## gaseous Sn(NH2)2⁺, doublet, cation of: diamidotin
ωB97X-D3(BJ) results
Sn Hirshfeld charge: 0.72 e
lowest net charge (Hirshfeld) on an individual amido ligand: -0.04 e
highest sum of Hirshfeld atomic charges within one amido ligand: 0.32 e
integrated spin density on the Sn atom (Hirshfeld partitioning): 0.05
lowest spin population on any coordinated NH2 group from Hirshfeld analysis: 0.03
highest Hirshfeld spin population of any NH2 group: 0.91

## gaseous Mo(CO)(NH3), name: ammine(carbonyl)molybdenum
ωB97M-V//ωB97X-D3(BJ) results
triplet–quintet electronic energy gap, E(triplet) − E(quintet): 0.36 eV

## the reaction Rh(EtCp)(chd)(g) + 9/4 CH3OH(g) → Rh(s) + 13/2 C2H4(g) + 9/4 CO(g), chd: 1,3-cyclohexadiene
rev-vdW-DF2 results
remark: this method missed its lab check, putting depositions too far uphill
ZPE-uncorrected reaction energy (electronic energies only): 5.14 eV
ΔG_rxn (200 °C, each gas at 1 bar): 0.19 eV
ΔG_rxn (300 °C, each gas at 1 bar): -0.72 eV
ΔG_rxn (400 °C, each gas at 1 bar): -1.62 eV

## gas-phase reaction Al(CH3)ClF → AlCl + CH3F
RPBE//PBE0-D3(BJ) results
remark: not checked against measurements
ΔrH(298 K): 311.5 kJ mol⁻¹

## amorphous InGaZnO4, O atom (bonded to 1 In and 3 Zn; 3.79 Å from the defect) at an O vacancy holding one H (charge +1; as H on metal; the missing O was bonded to 1 In and 3 Zn; nearest metals Zn at 1.8 Å, Zn at 2.0 Å, In at 2.2 Å, Zn at 2.6 Å and Ga at 3.3 Å)
r2SCAN meta-GGA results
remark: not checked against measurements; a learned potential made the glass; without the cell's charged background, about 0.2 eV higher per unit of positive charge; with the core hole its sign may differ
O 1s binding energy shift in the initial-state approximation, relative to the O mean in the pristine film: 0.26 eV
initial-state chemical shift of the O 1s XPS binding energy from the same atom's defect-free value: 0.16 eV

## Mo in Im-3m, Au on Mo's site
r²SCAN + defect scattering theory results
Δρ0/c in the dilute limit: 7.06 μΩ cm per at.%

## N2O adsorbed on bare C54-TiSi2(001), coverage 0.64 per nm², reacted: split into N2 (on Ti) and O (on Si and Ti), 1 N-O bond opened
rev-vdW-DF2 results
remark: not checked against measurements; the thin slab distorts; the surface is metastable, as it has a lower form; other products may be lower
reaction energy for chemisorption from the gas, with reaction at the surface (negative = exothermic): -5.14 eV

## the reaction H2* → 2 H* on W(110)
r²SCAN+rVV10//rev-vdW-DF2 results
remark: not checked against measurements
energy change of the surface reaction, each species adsorbed on its own: -1.21 eV

## fluorinated wurtzite ZnO(10-10), with 11.9 F per nm², Cl atom (in Cl3Hf; bonded to Hf, and to Zn of the surface) of reacted HfCl4 (split into Cl3Hf (on F, O and Zn) and Cl (on Zn)), coverage 0.75 per nm²
HSE06 ΔSCF on r²SCAN+rVV10 geometries results
remark: not checked against measurements; the surface is metastable, as it has a lower form; other products may be lower
EB(Cl 2p3/2) − EB(Cl 2p3/2, Cl bonded to Hf in HfCl4 gas): -0.14 eV

## amorphous In-Ga-O with In:Ga = 1:5, Ga atom (neighbours O at 1.82, 1.86 and 1.95 Å; nearest metal Ga at 2.79 Å; 1.83 Å from the defect) with the most spin in its sphere at an O vacancy (charge +1; the missing O was bonded to 3 Ga; nearest metals Ga at 1.8 Å, Ga at 2.2 Å, Ga at 2.2 Å, Ga at 2.7 Å and Ga at 3.4 Å)
r2SCAN meta-GGA results
remark: not checked against measurements; a learned potential made the glass; this method's Ga and In couplings were 30 to 70% too small in two measured radicals; the isotropic part lacks core polarization; this form is never the stable one in HSE06
⁶⁹Ga Fermi-contact hyperfine constant: 3151 MHz
⁶⁹Ga principal hyperfine coupling (smallest in magnitude): 3076 MHz
intermediate-magnitude ⁶⁹Ga A-tensor principal component: 3079 MHz
gallium-69 principal hyperfine parameter A of largest magnitude: 3298 MHz

## Si-terminated fluorite CoSi2(111) under a graphene monolayer, cut with its top layer 0.77 Å above the next (Co) layer, 147 Å² surface cell
LAK + Boltzmann transport results
remark: the same calculation in r2SCAN missed its lab check on pure metals
1 − p, with p the Fuchs specularity parameter (0 for specular reflection): 0.302
Δρ·d per surface, thick-film limit: 5.75 μΩ cm nm

## α-cristobalite SiO2(101) surface with 4.9 single silanol groups per nm², surface O atom (bonded to H and Si, and to Hf of the adsorbate; 0.1 Å below the adsorbate-free surface's top heavy atom) beside the adsorbed product of the step O-Hf(NEtMe)3* + H → O-Hf(NEtMe)2* + HNEtMe (earlier: Hf(NEtMe)4 binds at O-H and loses NEtMe as HNEtMe), coverage 0.61 per nm²
r²SCAN+rVV10 results
remark: the product may have lower forms
interatomic distance between bonded O and H atoms: 0.97 Å
interatomic distance between bonded O and Si atoms: 1.67 Å
O–Hf bond length to the adsorbate: 2.33 Å

## MgAl2O4 spinel, point defect Cr_{Al}
DD-RSH-CAM results
dNN(Cr–O) at q = +3: 1.73 Å
off-center distance of the Cr dopant, charge state +3: 0.02 Å
dNN(Cr–O) at q = +1: 1.89 Å
off-center distance of the Cr dopant, charge state +1: 0.00 Å
dNN(Cr–O) at q = 0: 1.97 Å
off-center distance of the Cr dopant, charge state 0: 0.00 Å

## gas-phase reaction Ir(MeCp)(C4H6) → Ir(MeCp) + butadiene, C4H6: butadiene
a collision-limit estimate on ωB97M(2)//PBE0-D3(BJ) results
remark: not checked against measurements
upper-limit estimate of log10(k∞ / s⁻¹) at T = 200 °C: -33.2
upper-limit estimate of log10(k∞ / s⁻¹) at T = 300 °C: -23.7
upper-limit estimate of log10(k∞ / s⁻¹) at T = 400 °C: -17.0

## GaN, F_{i}–V_{Ga} complex, charge -2, atom: N with 3 Ga at 1.84 Å, 2.6 Å from the defect
r2SCAN meta-GGA results
ground-state q_Bader(N): -1.58 e
Bader charge difference Δq of N (defective minus pristine crystal): 0.03 e

## gaseous toluene, C atom (bonded to 3 H and C), isolated molecule
r²SCAN+rVV10 results
interatomic distance between bonded C and H atoms: 1.09 Å
bond distance R(C–C): 1.50 Å

## pair of neutral S and Rb atoms in vacuum, lowest electronic state found, relative to the separate atoms
scalar-relativistic Hartree-Fock results
remark: not checked against measurements
interaction energy at a separation of 1.1 Å: 84.96 eV
interaction energy at a separation of 1.2 Å: 56.70 eV
interaction energy at a separation of 1.3 Å: 38.19 eV
interaction energy at a separation of 1.4 Å: 26.17 eV
interaction energy at a separation of 1.5 Å: 18.39 eV
interaction energy at a separation of 1.6 Å: 13.29 eV

## (111) facet of In2O3 in the bixbyite structure, hydroxylated to 3.4 bridging OH per nm², surface O atom (bonded to H and 3 In; donating an H bond to S; 0.9 Å below the adsorbate-free surface's top heavy atom) beside reacted EtSH (split into C2H5S (on In) and H (on O)), coverage 0.56 per nm²
HSE06 ΔSCF on r²SCAN+rVV10 geometries results
remark: its lab check passed, but had no case like this; other products may be lower
O 1s BE (vs. E_vac of the adsorbate-free surface, one-point calibration to experiment): 535.83 eV
O 1s CLS relative to the substrate component: 2.01 eV

## ordered Hf0.5Zr0.5O2 in Pc, #7, point defect Pt_{Hf}, net spin 1 μB at charge +1 and 0 μB at charge 0
DD-r²SCAN results
remark: the host also self-traps holes; from an extrapolated curve; such barriers missed their lab check, and real ones can be far lower
classical thermal barrier for hole capture from the 1D configuration-coordinate model, starting charge state 0: 0.06 eV

## clean Si0.75Ge0.25(001)-2×1, band of the bend of SiH bonded to Ge and two Si (2 modes per cell) at the reacting site after the step GeH4(g) → GeH3* + H* (at the two atoms of one dimer (bare Si and bare Si)), 2.4 nm² cell
DFT (PBEsol) results
remark: not checked against measurements; the product may have lower forms
infrared intensity per cell for polarization perpendicular to the surface: 0.2 km/mol

## 4H-SiC in P6_3mc, #186, V_{Si}–C_{Si} complex, 4H polytype, charge -1, Cs symmetry, local vibrational mode: the highest of 3, mostly of atoms other than the defect's C, in a phonon gap
r2SCAN meta-GGA results
remark: its lab check passed, but had no case like this; the ground state's spin is unsure
harmonic isotopic shift Δν relative to ¹²C on ¹³C labeling of the defect's C atom: -1.0 cm^-1

## intermediate complex in the ligand exchange TaBr5 + Al(CH3)3 → Ta(CH3)Br4 + Al(CH3)2Br in the gas phase, singlet, with both the old and the new bonds
ωB97M-V//ωB97X-D3(BJ) results
remark: not checked against measurements
enthalpy relative to the separated reactants at 298 K: -76.5 kJ mol⁻¹

## the reaction Al(N(CH3)2)2* + TiBr4* → Al(N(CH3)2)2Br* + TiBr3* on Al-terminated Al3Ti(110)
optB88-vdW//rev-vdW-DF2 results
remark: this method puts whole depositions too far uphill; the program warned about an electronic state
energy change of the surface reaction, each species adsorbed on its own: -0.10 eV

## reaction Ru(cymene)(chd)* + O* → Ru(cyclo[C(C(CH3)2)CHCHC(CH3)CHCH])(chd)* + OH* on Ru(0001), chd: 1,3-cyclohexadiene, cymene: p-cymene
harmonic transition-state theory on RPBE//rev-vdW-DF2 results
remark: a bond is so stretched that an adsorbate may be little more than its pieces
log10 of the reverse rate coefficient in s⁻¹ per surface site at 300 °C, for unit coverages of the reacting species: -6.3